Simulation summary

- Si(110), with one H on each top Si atom, etch step (*Si)(*SiH)SiF2 + HF(g) + H2O(g) → (*SiH)SiF3 + *SiH + H2O(g) (HF breaking the Si-Si back bond, with H2O as the proton's relay; once the site has reacted with 1 HF), 1.25 nm² cell: transition-state theory on HSE06-D3(BJ)//r2SCAN+rVV10 with a ωB97M-V cluster correction (remark: r2SCAN+rVV10 missed its lab check on barriers) log10 of the rate constant in s⁻¹ for reaction from the adsorbed state at 25 °C -2.4, log10 of the rate constant in s⁻¹ for reaction from the adsorbed state at 250 °C 3.0, log10 of the rate constant in s⁻¹ for reaction from the adsorbed state at 600 °C 5.7
- hydroxylated (101) surface of α-cristobalite SiO2, 4.9 OH nm⁻², all single silanols, reaction O-H* + Hf(MeCp)2Me(OMe) → O-Hf(MeCp)Me(OMe)* + MeCpH (first ligand exchange), surface supercell of 1.63 nm²: transition-state theory on rev-vdW-DF2//r2SCAN+rVV10 (remark: r2SCAN+rVV10 missed its lab check on barriers) log10 of the rate constant in s⁻¹ from the adsorbed state at 100 °C -3.1, log10 of the rate constant in s⁻¹ from the adsorbed state at 200 °C 0.2, log10 of the rate constant in s⁻¹ from the adsorbed state at 300 °C 2.4, log10 of the rate constant in s⁻¹ from the adsorbed state at 400 °C 3.9
- otherwise clean 1 ML Ge/Si(001)-(2×1), reaction BCl* → B* + Cl* (decomposition of an adsorbed fragment; the group's Cl moves to a surface Ge atom that is three or more bonds from its site) bridging neighbouring atoms of two dimers in one row (Ge and Ge), surface supercell of 2.36 nm²: transition-state theory on r2SCAN+rVV10 (remark: this method missed its lab check on barriers; the surface rearranged as it relaxed) log₁₀ of the first-order rate constant for barrier crossing at 400 °C, in s⁻¹ 3.6, log₁₀ of the first-order rate constant for barrier crossing at 600 °C, in s⁻¹ 5.8, log₁₀ of the first-order rate constant for barrier crossing at 800 °C, in s⁻¹ 7.2, log₁₀ of the first-order rate constant for barrier crossing at 1000 °C, in s⁻¹ 8.1